Calculated properties

BiTeF (P63mc), +2% biaxial strain in the (0001) plane, other dimensions held by AM05 (remark: without LO-TO splitting) → highest optical phonon frequency at Γ 206 cm-1